First-principles data

Crystal, Space group, Method, Conduction-band effective mass [m₀]
CsLiPbSe2, "C2/m, monoclinic", LDA, 0.42